Calculated properties

With rev-vdW-DF2, we obtain for Sn2OF2 (space group C2/m) a shortest center-to-vertex distance in the O coordination polyhedron of 2.079 Å and a maximum first-shell bond length around oxygen of 2.126 Å. With PBE, we obtain for Cd2SSe (space group P3m1) (remark: doubtful) a static εr of 11.0. Calculations on Si3GeSn2 (space group Imm2) with GFN1-xTB (tight binding) yield a volume of 25.5 Å3/atom. Calculations on hexagonal manganese antimonide (-1% biaxial strain in the (0001) plane) with PBE yield an out-of-plane strain normal to (0001) of 0.605 %. With PBEsol, we obtain for Ga2InP2As (space group Imm2) (+1.2% uniaxial strain along [100]) a calculated bandgap of 0.70 eV. With PBE, we obtain for NbTaLi2O6 (space group R3) (+1% biaxial strain in the (0001) plane) a strain energy of 1.910 meV/atom and an average of the two in-plane principal stresses (tension taken as positive) of 3.014 GPa. With PBE, we obtain for Cd2SeSO8 (space group Amm2) (+0.8% biaxial strain in the (001) plane) a volume of 14.7 Å3/atom. Calculations on zinc gallium telluride (space group Ama2) with PET-OMat-S (machine-learned potential) yield a relative energy vs. I-4 ordering of 13.17 meV/atom.